Calculated properties

r2SCAN+U run on thallium plutonium fluoride (TlPuF4) [P4/mmm, no. 123] finished: size of the spin moment per plutonium atom with spin-orbit interaction included = 4.32 μB
r2SCAN+U run on BiFeO3 (bismuth ferrite) [C2/m, no. 12] finished: size of the spin moment per iron atom with spin-orbit interaction included = 3.89 μB